Task: estimate the r²SCAN result for InGa₄Sb₅ (Imm2) (lattice parameters set to InAl₄Sb₅ values).
Answer: avg. NN distance rNN 2.684 Å and mean distance d_avg of the 4 nearest atoms from the Ga site 2.679 Å

Task: estimate the r²SCAN result for SrCdIn₂Ge (I4mm).
Answer: DOS within ~0.2 eV of EF 0.295 states/eV per atom, orientationally averaged unscreened plasma frequency 3.729 eV, ωp (basal plane) 4.109 eV, Drude ħω_p (c-axis component) 2.819 eV, bulk resistivity × MFP, directional mean 27.70 10⁻¹⁶ Ω m² and ρλ figure of merit for basal-plane transport 23.50 10⁻¹⁶ Ω m²

Task: estimate the DFT-LDA result for cinnabar-type HgSe (ε_biax = +1.5% in the (112̄0) plane).
Answer: strain energy Es 2.570 meV/atom and average of the two in-plane principal stresses (tension taken as positive) 1.108 GPa

Q: What does mBEEF give for K2TiTeO6 (Fm-3m)?
A: The calculated minimum direct band gap is 1.712 eV.

Task: estimate the r²SCAN result for Ag₂CdGeTeSe₃ (Cm).
Answer: volume per atom 27.8 Å³/atom

Task: estimate the r2SCAN+D3(BJ)-ATM result for monoclinic LaNbO₄.
Answer: direction-averaged optical dielectric constant 4.412 and static refractive index n(0) averaged over directions 2.101
In the lab, it shows a refractive index of 2.187 (fergusonite, single crystal, greatest principal value).

Q: What does GGA-PBEsol give for InAl7As5Sb3 (R3m)?
A: The volume per atom is 25.8 Å³/atom.

Task: estimate the HSE12s result for Hf₂ZrCN₂ (P3m1) (uniaxial [112̄0] strain of +3%).
Answer: DOS within ~0.2 eV of EF 0.228 states/eV per atom, strain energy Es 14.68 meV/atom and uniaxial tensile stress (negative in compression) 12.48 GPa